compound; case; functional; remark; result
Si; H-Bi pair (H(i)–Bi(Si)), charge 0, C3v symmetry, local vibrational mode: the highest of 2, mainly a stretch of Si-H; RPBE at r2SCAN's lattice; -; harmonic wavenumber (64-site cell, one k-point) 1733 cm-1
α-cristobalite SiO2(101) with a single-silanol density of 4.9 nm⁻²; gain peak (mostly the O-H stretch of OH bonded to Hf) in the infrared difference spectrum (after less before, reacting groups only, field normal to the surface, 20 cm-1 line width) of the step Hf-O-H* + ZrCl4 → Hf-O-ZrCl3* + HCl (earlier: HfCl4 binds at O-H and loses Cl as HCl, then H2O replaces the grafted group's Cl with OH, releasing HCl (three times)), 1.6 nm² cell; r2SCAN+rVV10; "such values missed their lab check in r2SCAN+rVV10; the product may have lower forms"; harmonic wavenumber 3861 cm-1